Simulation summary

We ran r²SCAN+rVV10 on BiSb3Se6 [Pmc21] and found that its formation energy is -0.32 eV/atom. We ran r²SCAN+U on monoclinic Cu2MoO5 [C2/m] and found that its formation energy is -1.34 eV/atom. When rhombohedral Fe3O2(O2)3 [R-3m] is calculated with HSE, the formation energy is -0.84 eV/atom. When Na2H(BH4) [R3m] is calculated with r²SCAN, the formation energy is -0.31 eV/atom. We ran r²SCAN+rVV10 on orthorhombic Zn2InPN4 [Pmn21] and found that its formation energy is -0.51 eV/atom. We ran r²SCAN on orthorhombic Sr3Cu4Ge4 [Immm] and found that its formation energy is -0.44 eV/atom. When tetragonal ordered Mg0.8Zn0.2O [I4/m] is calculated with r²SCAN, the formation energy is -2.69 eV/atom. We ran r²SCAN on cubic Ba3AsN [Pm-3m] and found that its formation energy is -0.94 eV/atom.